Calculated properties

formula, theory, remark, result
S₀.₅₇Sb₀.₄₃ glass, r²SCAN+rVV10, a learned potential made the glass, density 4.193 g/cm³; Young's modulus 19.6 GPa; mean coordination 2.50; mean bond length 2.521 Å; formation energy -0.190 eV/atom
Co₀.₇₇Ta₀.₁₇Si₀.₀₆ glass, DFT-r2SCAN, a learned potential made the glass, density 10.73 g/cm³; mean coordination 12.4; mean bond length 2.578 Å; formation energy 0.00182 eV/atom
Pb₀.₄₅Nb₀.₂₇Zr₀.₂Bi₀.₀₈Ox glass, r²SCAN with HSE06's shift, a learned potential made the glass, calculated Tauc gap 3.52 eV; refractive index at 633 nm 2.225
aluminum zirconium oxynitride glass (Al₀.₉₁Zr₀.₀₉O₀.₇₅₆N₀.₅₂₆), r²SCAN with HSE06's shift, a learned potential made the glass, calculated Tauc gap 4.30 eV; refractive index at 633 nm 1.940
amorphous Sn38Al34Zn28 oxide, DFT-r2SCAN, a learned potential made the glass, static dielectric constant 12.6
S₀.₄₆₄As₀.₄₁Te₀.₀₇₆Ge₀.₀₅ glass, r²SCAN+D3, a learned potential made the glass, calculated gap without tail states 1.83 eV
silicon tantalum oxynitride glass (Si₀.₈Ta₀.₂O₁.₂₀₈N₀.₅₉₅), DFT-HSE06, a learned potential made the glass, calculated gap with tail states 3.30 eV
amorphous Sn51In23Si18Al8 oxide, r²SCAN+rVV10, a learned potential made the glass, density 5.816 g/cm³; Young's modulus 121 GPa; mean coordination of the cations 5.46; mean bond length 2.017 Å; formation energy -2.07 eV/atom
Zr₀.₄₅Ti₀.₂₇Ta₀.₂₁Lu₀.₀₇Ox glass, r²SCAN with HSE06's shift, a learned potential made the glass, calculated Tauc gap 4.33 eV; refractive index at 633 nm 2.214
W₀.₄Ti₀.₃₂Zr₀.₂₈ glass, DFT-r2SCAN, a learned potential made the glass, density 10.31 g/cm³; mean coordination 12.6; mean bond length 2.984 Å; formation energy 0.205 eV/atom
HfZrSiOx glass (Hf:Zr:Si = 50:31:19), r²SCAN with HSE06's shift, a learned potential made the glass, calculated Tauc gap 5.41 eV; refractive index at 633 nm 2.033
S₀.₄₆Te₀.₃₅Ge₀.₁₉ glass, r²SCAN+rVV10, a learned potential made the glass, density 3.978 g/cm³; Young's modulus 17.2 GPa; mean coordination 2.45; mean bond length 2.404 Å; formation energy -0.110 eV/atom